First-principles data

Na2AuSn3 (P6_3/mmc, hexagonal); r²SCAN; mean Bader charge (Na): 0.83 e; mean Bader charge (Au): -0.92 e; mean Bader charge (Sn): -0.25 e
Zr2Co6C (Fm-3m, cubic); r²SCAN; volume: 11.6 Å³ per atom
C5H5NIBr (P-1); HSE06; calculated band gap: 2.87 eV
Ba2ZnIn3Al4 (P-4m2, tetragonal); r²SCAN; quadrupole coupling size (Zn): 12.9 MHz; highest NQR line (Zn): 3.86 MHz